{"formula": "TaOs2Al", "sg": "Fm-3m", "case": "Ga-for-Al substitution (Ga_Al), 1 of 8 replaced", "xc": "LDA (VWN)", "density of states within about 0.4 eV of the Fermi level [states/eV per atom]": 0.076}
{"formula": "Y2AsBr3", "sg": "P4/mmm", "xc": "DFT-LDA", "density of states within about 0.4 eV of the Fermi level [states/eV per atom]": 0.261}
{"formula": "Si2CGe", "sg": "R3m", "xc": "PBE+D3", "density of states within about 0.4 eV of the Fermi level [states/eV per atom]": 0.177}
{"formula": "GeSiCSn", "sg": "R3m", "xc": "DFT (PBEsol)", "density of states within about 0.4 eV of the Fermi level [states/eV per atom]": 0.069}
{"formula": "PdNiSi4", "sg": "R-3m", "xc": "r2SCAN meta-GGA", "density of states within about 0.4 eV of the Fermi level [states/eV per atom]": 0.292}
{"formula": "Ti5Al2C3", "sg": "R-3m", "case": "Nb-for-Ti substitution (Nb_Ti) (site 1 of 3), doped with 20% niobium", "xc": "SCAN", "density of states within about 0.4 eV of the Fermi level [states/eV per atom]": 0.342}
{"formula": "Nb2WCrN2", "sg": "P4mm", "case": "neutral Nb-on-W antisite, 24-atom cell", "xc": "r2SCAN meta-GGA", "density of states within about 0.4 eV of the Fermi level [states/eV per atom]": 0.321}
{"formula": "In6Al", "sg": "C2/m", "xc": "DFT-LDA", "density of states within about 0.4 eV of the Fermi level [states/eV per atom]": 0.445}
{"formula": "cubic Laves phase YAl2", "xc": "rev-vdW-DF2", "remark": "doubtful", "density of states within about 0.4 eV of the Fermi level [states/eV per atom]": 0.498}
{"formula": "shandite-type Ni3In2S2", "case": "neutral Ni-on-In antisite defect (Ni_In) (6-fold site), 28-atom supercell", "xc": "DFT (PBE)", "density of states within about 0.4 eV of the Fermi level [states/eV per atom]": 0.588, "spin polarisation near the Fermi level [%]": -15.61, "net spin moment of the cell [μB]": 0.848, "largest spin moment on one atom [μB]": 0.899}
{"formula": "NbPt2Si3", "sg": "Pmc21", "case": "neutral native Nb interstitial (Nb_i), 24-atom supercell", "xc": "DFT-LDA", "density of states within about 0.4 eV of the Fermi level [states/eV per atom]": 0.224}
{"formula": "BaSn5", "sg": "P6/mmm", "case": "Sr-for-Ba substitution (Sr_Ba), doped with 16.7% strontium", "xc": "optB88-vdW", "remark": "doubtful", "density of states within about 0.4 eV of the Fermi level [states/eV per atom]": 0.472}
{"formula": "NbSiP", "sg": "P4/nmm", "case": "neutral Si vacancy defect (Vac_Si), 24-atom supercell", "xc": "DFT (PBEsol)", "density of states within about 0.4 eV of the Fermi level [states/eV per atom]": 0.349}
{"formula": "Mn2As", "sg": "P4/nmm", "case": "neutral Mn vacancy defect (Vac_Mn) (13-fold site), 24-atom supercell", "xc": "DFT (PBEsol)", "density of states within about 0.4 eV of the Fermi level [states/eV per atom]": 0.733, "spin polarisation near the Fermi level [%]": -16.65, "net spin moment of the cell [μB]": 36.35, "largest spin moment on one atom [μB]": 3.021}
{"formula": "Co2NiSi6", "sg": "P-3m1", "xc": "rSCAN", "density of states within about 0.4 eV of the Fermi level [states/eV per atom]": 0.223}
{"formula": "ReAl6", "sg": "Cmcm", "case": "Ga-for-Al substitution (Ga_Al) (site 2 of 3), 1 of 24 replaced", "xc": "DFT (PBE)", "density of states within about 0.4 eV of the Fermi level [states/eV per atom]": 0.251}